Computed values

fluorinated hexagonal wurtzite (P6_3mc) ZnO(101̄0) with 11.9 F/nm², reaction Zn* + 2 F* + Ga(NMe2)3(g) → Zn vacancy + ZnF(NMe2)(g) + GaF(NMe2)2(g) at a top Zn atom (originally bonded to 4 F and 1 O), in-plane supercell area: 1.34 nm2 by r²SCAN+rVV10 (remark: this method missed its lab check on which materials etch; the surface is metastable, as it has a lower form) -> overall reaction energy per removed atom 2.59 eV
bare Cu(111) vs. a-SiO₂ (4.1 OH/nm²), initial uptake of trichloro(cyclopentadienyl)hafnium after the inhibitor bis(dimethylamino)dimethylsilane (100 Pa; a layer with a one-molecule gap in each cell wherever it stays), precursor gas at 10 Pa by transition-state theory on r²SCAN+rVV10 (no better than guessing on published processes) (remark: this method missed its lab check on sticking probabilities; first steps on ideal surfaces, not a film's selectivity; one patch of a glass that a learned potential made; the limits are for a further step that takes 1 s or no time; the slab has a lower form; this approach missed its lab check on selectivity; uptake on SiO2 may be too high) -> lower limit of log10 of the uptake-rate ratio Cu(111)/SiO₂ at 150 °C 2.4, lower limit of log10 of the uptake-rate ratio Cu(111)/SiO₂ at 250 °C -0.4, lower limit of log10 of the uptake-rate ratio Cu(111)/SiO₂ at 350 °C -2.3, upper limit of log10(R_Cu(111)/R_SiO₂) for uptake at 150 °C 5.3, upper limit of log10(R_Cu(111)/R_SiO₂) for uptake at 250 °C 5.3, upper limit of log10(R_Cu(111)/R_SiO₂) for uptake at 350 °C 5.3
a-InZnO (In:Zn = 1:2), In atom (bonded to 6 O; 2.55 Å from the defect) at interstitial H (charge -1; as a hydroxyl; nearest metals Zn at 2.4 Å, Zn at 2.5 Å, In at 2.6 Å, In at 2.6 Å and In at 2.8 Å) by LAK on r²SCAN geometries (remark: such values missed their lab check, which had only other elements; a learned potential made the glass; it may ionize in a larger cell; metals trap two of the electrons, and in HSE06 such forms are almost never as stable as charge +1; includes a lasting rearrangement of the glass) -> quadrupole coupling constant C_Q of ¹¹⁵In -137 MHz
pristine monoclinic ZrO₂(1̄11) slab after swapping 5.3 O atoms per nm² for 2 Br atoms each, in-plane supercell area: 1.33 nm2 by r²SCAN+rVV10 (remark: a rebuilt layer, which a real surface needn't reach) -> E_VBM − E_vac of the slab -7.56 eV, CBM of the slab vs. vacuum -4.77 eV
AlN(0001) with every outermost Al atom capped, 75% by NH₂ and 25% by NH₃, reaction NH2* + butanal → N=C4H8* + H2O, 1.00 nm² periodic slab model by HSE06-D3(BJ)//r²SCAN+rVV10 (remark: r2SCAN+rVV10 missed its lab check on barriers; a higher saddle may lie on the way; a lower path may exist; other bonds change too; the polar slab has an unscreened field) -> transition-state level, with the zero of energy at the separated reactants 1.56 eV
layered hexagonal AlN alloyed with Ca and Ta (16.7% and 8.33% of the cation sublattice, respectively), flat layers imposed, unstressed, disorder represented by a single Al₃₆Ca₈Ta₄N₄₈ quasirandom cell by r²SCAN+rVV10 (remark: not checked against measurements) -> unit-cell dimension a 3.450 Å, c lattice parameter 4.285 Å
Nb₇P₄ [C2/m, monoclinic], r2SCAN-optimized geometry with lattice parameters b < c < a by LAK -> mean Fermi velocity v_F 3.16 ×10⁵ m/s
amorphous In-Ga-Zn oxide (In:Ga:Zn = 1:1:4), O atom (bonded to 1 Ga and 3 Zn; 3.88 Å from the defect) at interstitial H (charge +1; as a hydroxyl; nearest metals Zn at 2.3 Å, Ga at 2.5 Å, Zn at 2.5 Å, In at 2.6 Å and Zn at 2.9 Å) by r2SCAN (remark: such values missed their lab check; a learned potential made the glass; includes a lasting rearrangement of the glass) -> ¹⁷O QCC (C_Q) -3.02 MHz, electric field gradient asymmetry parameter 0.64
polar Pca2₁ phase of HfO₂ with 6.25 cat.% Si, coherent with the (111) plane of the polar phase at 0% biaxial strain, in its own most stable orientation, one SQS supercell (Hf₃₀Si₂O₆₄) by LDA (remark: not checked against measurements) -> smallest pseudocubic lattice constant 4.937 Å, median of the three pseudocubic lattice parameters 4.961 Å, long-axis lattice parameter of the pseudocubic cell 5.220 Å
initially clean NiSi(010) (Pnma setting, b the shortest axis) after adsorption of 14.2 Cl/nm², removal of one surface atom as Ni(g), in-plane supercell area: 1.13 nm2 by RPBE//r²SCAN+rVV10 (remark: not checked against measurements; a rebuilt layer, which a real surface needn't reach; an upper bound; the starting surface has a lower form) -> removal energy of the most easily removed site found, with surface species providing any ligands 4.50 eV
an isolated pair of neutral Na and Ag atoms, lowest electronic state found, classical scattering by the repulsive part of the potential, by centre-of-mass energy by scalar-relativistic CCSD(T) (remark: not checked against measurements) -> σ_MT(E = 100 eV) 3.53 Å², σ_MT(E = 300 eV) 2.07 Å², σ_MT(E = 1000 eV) 1.02 Å², σ_MT(E = 3000 eV) 0.482 Å²
formation of [WO₂(O₂)(OH)]⁻ and H₂O from [WO₃(OH)]⁻ and H₂O₂ in aqueous media, ligand, in any protonation state: peroxide by ωB97M-V/SMD//B3LYP-D4 with no outer waters (remark: not checked against measurements, and ωB97M-V/SMD's mean absolute error on binding constants is 8.1 log units) -> decadic logarithm of K_eq at 25 °C 4.5, standard-state reaction Gibbs free energy (25 °C) -25.9 kJ mol⁻¹
amorphous InGaZnO₄, Zn atom (bonded to 5 O; 2.97 Å from the defect) at interstitial H (charge -1; as H on metal; nearest metals Zn at 1.6 Å, Ga at 1.7 Å, Zn at 3.0 Å, Zn at 3.2 Å and Ga at 3.3 Å) by HSE06 on r²SCAN geometries (remark: such values missed their lab check; a learned potential made the glass; usually not the lowest form at this charge; the sign means little, as η is near 1) -> ⁶⁷Zn quadrupolar coupling constant C_Q -12.6 MHz
CCHCHCHCC* → CCCHCHCC* + H* on Al/Ni-terminated NiAl(110) by harmonic transition-state theory on r²SCAN+rVV10//rev-vdW-DF2 (remark: the same calculation in rev-vdW-DF2 missed its lab check on barriers) -> decadic logarithm of the forward rate coefficient in s⁻¹ at 200 °C 4.5, decadic logarithm of the forward rate coefficient in s⁻¹ at 300 °C 6.0, decadic logarithm of the forward rate coefficient in s⁻¹ at 400 °C 7.1, log10 of the site-normalized backward rate constant in s⁻¹ at unit coverages, 300 °C 4.6
amorphous multicomponent oxide with In, Ga and Zn cations in a mole ratio of 4:1:1, O atom (bonded to 2 In and 1 Zn; 3.72 Å from the defect) at interstitial H (charge +1; as a hydroxyl; nearest metals Zn at 2.4 Å, In at 2.5 Å, In at 2.6 Å, In at 2.7 Å and In at 2.7 Å) by r2SCAN (remark: not checked against measurements; a learned potential made the glass; without the cell's charged background, about 0.2 eV higher per unit of positive charge; with the core hole its sign may differ) -> initial-state ΔBE(O 1s) vs. the O mean in the defect-free film -0.03 eV, ΔE_B(O 1s, initial state) with respect to the same site in the defect-free cell 0.09 eV
RuAl(110) (clean surface), Cl atom (bonded to W) of intact adsorbed WOCl4, adsorbate coverage of 1.00 per nm² by r²SCAN ΔSCF on r²SCAN+rVV10 geometries (remark: its lab check passed, but had no case like this; at best metastable, as a reacted form is lower; a charge-transfer final state, so the main line may lie higher) -> chlorine 2p3/2 electron binding energy below the Fermi level after calibration against a single experimental peak 197.87 eV
Ge-H scission by HF (aq., Ge(SiH₃)₂(OH)-H cluster for SiGe), microsolvated by 3 extra waters, 1 mol/L etchant, associative route by ωB97M-V/SMD//B3LYP-D4 (remark: this method missed its lab check; the change with temperature is unreliable; ωB97M-V's barriers for Ge and SiGe are far above those from measured etch rates) -> Gibbs free energy barrier at 80 °C (largest rise from the reactants or any preceding minimum) 136.0 kJ mol⁻¹, base-10 logarithm of the per-bond Eyring rate in s⁻¹ at 80 °C and an etchant concentration of 1 mol L⁻¹ -7.2
interstitially incorporated Ti in amorphous Ti₃₅Al₁₅N₅₀, geometry-optimized from the largest cavities, site average by r2SCAN (remark: a learned potential made the glass) -> Bader charge of Ti at its equilibrium site 1.72 e, Bader volume of Ti at its equilibrium site 9.3 Å^3, magnetic moment of Ti at its equilibrium site 0.1 μ_B, relaxed NN distance around Ti 1.97 Å
gas-phase dissociative ionization e⁻ + Hguan → guan⁺ (rearranged) + H + 2 e⁻, parent molecule: N,N'-diisopropyl-N'',N''-dimethylguanidine, guan: the neutral radical of the N,N'-diisopropyl-2-dimethylamidoguanidinato ligand by ωB97M-V//ωB97X-D3(BJ) -> thermodynamic threshold (T = 0 K) 9.56 eV
rutile TiO₂ [P4₂/mnm, tetragonal], interstitial silver atom by r²SCAN with HSE06 band edges (remark: a lower state may be missing; a charge may not be stable; the guest may have taken a host atom's site; such peaks were too low in GaN) -> emission peak energy for radiative electron capture in charge state +2 1.21 eV
zinc blende GaN with Ca on 4.17% of the cation sites and Zr on 4.17% of the cation sites, stress-free, one quasi-random Ga44Ca2Zr2N48 cell by LDA (remark: not checked against measurements) -> unit-cell dimension a 4.505 Å
cubic Y₂O₃ [Ia3̄, cubic], interstitial boron atom, μ_i = μ_i(pure element) for every species by HSE06 (remark: a lower state may be missing; not checked against measurements) -> defect formation energy E^f for a mid-gap Fermi level -0.45 eV, most stable charge state with the Fermi level at midgap 3 e, energy of formation for net charge +3 with the electron chemical potential at the VBM -8.93 eV, energy of formation for net charge +1 with the electron chemical potential at the VBM -0.94 eV, energy of formation for net charge 0 with the electron chemical potential at the VBM 3.68 eV, energy of formation for net charge -1 with the electron chemical potential at the VBM 8.61 eV
one Pb atom on a free-standing pristine NbS₂ monolayer with the trigonal prismatic 1H structure by rev-vdW-DF2 (remark: not checked against measurements) -> out-of-plane migration barrier through the layer from the landing site 5.84 eV
one Fe atom on a free-standing pristine TaS₂ monolayer with the trigonal prismatic 1H structure by RPBE on rev-vdW-DF2 geometries (remark: not checked against measurements; assumes that the spin changes freely) -> out-of-plane migration barrier through the layer from the landing site 2.63 eV